Compound, Space group, Theory, Average volume per atom [Å3/atom]
Fr3YS3, C2/m, r2SCAN+rVV10, 41.2